formula & symmetry & case & functional & remark & E$_{vac}$ − E$_F$ [eV] & observed \\
\hline
PtNi$_5$ & Cmmm & (100) facet, 5.4 Å film & PBE & - & 5.0 & - \\
cupric oxide (CuO) & P4$_2$/mmc & (101) facet, 7.7 Å film & WC & - & 5.6 & CuO (tenorite, C2/c): work function = 5.3 eV \\
rock salt cadmium sulfide & Fm$\bar{3}$m & (001) facet, 13.6 Å film & vdW-DF2 & - & 5.3 & CdS (P63mc): work function = 4.7 eV \\
AuAg$_3$ & P6$_3$/mmc & (0001) facet, 4.7 Å film & LDA & - & 5.1 & - \\
CoRhAl & P3m1 & (11$\bar{2}$0) facet, 6.7 Å film & PBEsol & - & 4.4 & - \\
HfPtSe$_3$Te & - & P dopant on a Te site (PTe) (next to 1 Hf and 2 Pt) in a sheet, 16.7% P & PBEsol & doubtful & 5.0 & - \\
WRe$_2$S$_6$ & - & two-dimensional structure & RPBE & - & 3.9 & - \\
Ti & P6/mmm & (11-20) surface, 9.1 Å film & r²SCAN & - & 4.5 & Ti (P63/mmc): work function = 4.16 eV (thermionic) \\
Fe$_5$CoNi$_4$ & P2/m & (110) facet, 8.5 Å film & WC & - & 4.2 & - \\
La$_2$Ni$_2$In & P4/mbm & (100) facet, 11.3 Å film & LDA & - & 2.9 & - \\
PtSb & - & (10-10) film, about 11 Å thick & PBE & - & 4.5 & - \\
WTe2 & - & neutral W-on-Te antisite in a sheet, 36-atom cell & PBE & - & 3.9 & - \\
W$_4$GaS$_8$ & F$\bar{4}$3m & (001) facet, 9.8 Å film & PW91 & - & 4.7 & - \\
beta-tin silicon & I4$_1$/amd & (001) facet, 4.6 Å film & PBEsol & - & 3.9 & Si (Fd-3m): work function = 4.85 eV (single crystal, (001) face, 2x1 reconstructed clean surface) \\
AuSbS$_2$ & P4mm & two-dimensional structure, 1 layer & PBE+D3(BJ) & doubtful & 5.0 & - \\
Mg3Sn & - & (0001) film, about 10 Å thick, with Cd for the outermost Mg & LDA & - & 4.2 & - \\
RuAg$_2$ & Fm$\bar{3}$m & (111) facet, 10.8 Å film & PBE & - & 4.8 & - \\
CuAu-type NaBi & - & (110) facet, 14.4 Å film & r2SCAN+D4 & - & 3.1 & - \\
HfMoAs$_4$ & Cm & (010) facet, 10.1 Å film & RPBE & - & 4.3 & - \\
body-centered cubic tungsten & - & (110) facet, 11.3 Å film & r²SCAN & - & 4.8 & work function = 5.22 eV (single crystal, (110) face, field emission) \\
Pd$_2$InSb & - & thin (100)-oriented layer, about 8 Å thick (on the ordered crystal's own axes), with Sn for the outermost In & r²SCAN & - & 4.4 & - \\
ZrTiSi$_2$ & P2$_1$/m & (010) facet, 7.3 Å film & revPBE & - & 3.6 & - \\
FeB-type titanium monosilicide & - & (100) facet, 9.8 Å film & vdW-DF-C09 & - & 2.9 & - \\
CoAl$_5$ & - & thin (001)-oriented layer, about 13 Å thick ({111} on the underlying cubic axes) & r²SCAN & - & 4.1 & - \\